Calculated properties

compound  space group  case  theory  remark  result
NaPd  Fd-3m  -  PBEsol  doubtful  intrinsic resistivity at 300 K 12.4 μΩ cm
wurtzite GaN  P63mc  -2.25% biaxial strain in the (0001) plane  PBEsol  doubtful  strain along the (0001) plane normal 1.153 %
B2NP  P3m1  ε_biax = +1.5% in the (0001) plane  GFN1-xTB (tight binding)  -  directional harmonic mean hole mass ⟨1/m_h*⟩⁻¹ 0.365 m_e; strain-induced change in total energy 5.985 meV per atom; mean biaxial stress (tension positive) 6.878 GPa
HgZn2S3  P3m1  -  PBEsol  -  atomic volume 21.2 Å³ per atom
CdZnS2  P-4m2  -  PET-OMAD-S (machine-learned potential)  -  atomic volume 21.8 Å³ per atom
RhPtNiAl3  P4mm  -  PBE  doubtful: it includes the strain energy of another functional's geometry  formation energy from the elements -0.86 eV per atom
HfNbGe2  P4/mmm  -  PBEsol  without LO-TO splitting  highest phonon wavenumber at q = 0 (without LO–TO splitting) 256 1/cm
BeAl2C2  P-3m1  -  PBEsol  -  formation energy from the elements 0.22 eV per atom